Hf2ZrN (space group Pnna) by DFT (PBEsol) (remark: without LO-TO splitting) → ω_max(Γ) 534 cm-1
LaCoNiP2 (space group I-4m2) by DFT (PBEsol) → formation enthalpy -1.05 eV/atom
Be3SeS2 (space group C2/m) by SOGGA11 (remark: doubtful) → average electron effective mass 0.48 m₀
Sc2Zr3Zn2 (space group R3m), (11-20) surface, 11.9 Å film by HSE03 → calculated E_g 0.00 eV
SnGe6Si9 (space group Pm), neutral H interstitial, 32-atom cell, from the pure elements by SOGGA (remark: doubtful: it includes the strain energy of another functional's geometry) → formation energy 1.23 eV
ordered Hg0.25Zn0.75Se0.5Te0.5 (space group R3m) by HSE12s → calculated energy gap between occupied and unoccupied states 0.565 eV
Ca2LaFe3O9 (space group P-3m1) by PBEsol+DMFT → calculated E_g 0.00 eV
Zr2AlC (space group R-3m), neutral Al-site vacancy, pure-element reservoirs, 28-atom supercell by HSE06 hybrid DFT (remark: doubtful: it includes the strain energy of another functional's geometry) → formation energy 2.21 eV
tetragonal barium molybdate, Ag substitutional on Mo, substituted fraction x = 1/4 by MVS → total magnetization of the cell 3 Bohr magnetons, largest on-site spin moment 0.592 Bohr magnetons
Sr6RhGa2 (space group P-62m), (10-10) surface, 22.9 Å film by r²SCAN+SOC → near-Fermi-level density of states (DOS, window half-width ≈ 0.2 eV) 0.689 states/eV per atom
PdAl6Ge2 (space group P31m), neutral Al vacancy (12-fold site), 27-atom cell, from the pure elements by optB88-vdW (remark: doubtful: it includes the strain energy of another functional's geometry) → formation energy -0.16 eV
Zr2SnMo3Se12 (space group P312) by rev-vdW-DF2 → density 6.252 g/cm^3, mean nearest-neighbour distance 2.601 Å, a-axis length 6.247 Å, c lattice constant 12.08 Å, Sn–neighbour distance averaged over the 6 closest atoms 2.724 Å, Mo–neighbour distance averaged over the 6 closest atoms 2.588 Å
Sc2AgGa2 (space group P4/mbm) by MS0 → near-Fermi-level density of states (DOS, window half-width ≈ 0.4 eV) 0.583 states/eV per atom
Mo4ReS8Se2 (space group Cm), isolated sheet, 1 layer thick by r²SCAN+D3(BJ) → work function φ 4.12 eV
Ta2NbCo2Cu (space group I4/mmm) by DFT (PBEsol) → volume per atom 13.9 Å³/atom
Cr2Mn, (0001)-oriented film, film thickness ~12 Å, {111}-oriented with respect to the parent cubic axes, V in place of the outermost Cr by MS1 → work function φ 3.42 eV